Computed values

- substrate-free HfO2 film 6 cation layers thick, cut parallel to the (100) plane of the cubic Fm-3m crystal, after adsorption of 1 H2O per 25 Å² on each of the two surfaces: r2SCAN+rVV10 (remark: not checked against measurements; the film left that phase as it relaxed, and what it became depends on the search; sensitive to the arrangement of H) absolute vacuum-level difference between the two surfaces 0.00 eV
- amorphous phase of In-Ga-Zn-O with 2:1:3 cation stoichiometry, O atom (bonded to 3 In and 1 Zn; 3.32 Å from the defect) at an O vacancy (charge 0; the missing O was bonded to 2 In and 1 Zn; nearest metals In at 1.7 Å, In at 2.2 Å, Zn at 2.4 Å, In at 3.0 Å and In at 3.1 Å): r²SCAN (remark: not checked against measurements; a learned potential made the glass; with the core hole its sign may differ) initial-state oxygen 1s core-electron binding energy minus its mean value in the film without defects 0.41 eV, O 1s binding energy shift in the initial-state approximation, relative to the same atom without the defect -0.06 eV